DFT results

## K6O2BrI in P4/mmm
HSE06@PBE results
computed band gap: 2.39 eV

## titanium(III) nitride in Fm-3m, in the ZrN lattice
MS2 results
density of states N(E) averaged over approximately EF ± 0.2 eV: 0.584 states/eV per atom
Fermi-surface average of vF: 5.562 10⁵ m/s

## Ni2PI in Cm
GGA-PBEsol results
density of states N(E) averaged over approximately EF ± 0.2 eV: 0.663 states/eV per atom

## Cs2BaZrS4 in P-3m1
GGA-PBE results
cell volume per atom: 31.5 A^3/atom

## wurtzite cadmium(II) selenide
PW91 results
me*: 0.05 m₀
experimental value: electron mass 0.13 m_e (wurtzite, 300 K)

## Ge3Si11 in Imm2, +3% uniaxial strain along [100]
GGA-PBEsol results
longest Si bond length in the first coordination shell: 2.417 Å
average strain perpendicular to the loading direction: -0.648 %

## InGaBAs3 in P3m1
PET-OMAD-S (machine-learned potential) results
modulus of rigidity (Hill average): 34.23 GPa
E_VRH: 88.40 GPa
C11: 110.0 GPa
C12: 45.33 GPa
C13: 41.85 GPa
C33: 166.2 GPa

## WSe3 in Pm-3m
PBE+D3(BJ) results
cell volume per atom: 29.5 A^3/atom

## W3MoSe6Te2 in P3m1, -0.75% isotropic strain within the (0001) plane
rev-vdW-DF2 results
computed band gap: 0.58 eV

## K2OsH5Br in I4mm
RPBE results
remark: not the ground state
magnetic moment: 0.22 μ_B/atom

## ordered Ge0.25Si0.75 in P-4m2, +1.5% isotropic strain within the (100) plane
GFN1-xTB (tight binding) results
strain energy Es: 4.980 meV per atom
mean in-plane stress σ∥ (positive = tensile): 2.310 GPa

## VW2Ge3Si3 in Cm
GGA-PBEsol results
cell volume per atom: 13.9 A^3/atom